Calculated properties

1. adsorbate-free W(110) against non-crystalline Si3N4 with 4.3 NH2 and 4.3 NH per square nanometre, initial uptake of (tert-butylimido)tris(dimethylamido)tantalum after the inhibitor (dimethylamino)trimethylsilane (100 Pa; a full layer wherever it stays), precursor pressure of 10 Pa: transition-state theory on optB88-vdW//r2SCAN+rVV10 (no better than guessing on published processes) (remark: r2SCAN+rVV10 missed its lab check on sticking probabilities; first steps on ideal surfaces, not a film's selectivity; one patch of a glass that a learned potential made; the slab has a lower form; this approach missed its lab check on selectivity; uptake on W(110) is rough) log10(R_W(110)/R_Si3N4) for uptake at 150 °C -16.4, log10(R_W(110)/R_Si3N4) for uptake at 250 °C -14.5, log10(R_W(110)/R_Si3N4) for uptake at 350 °C -12.6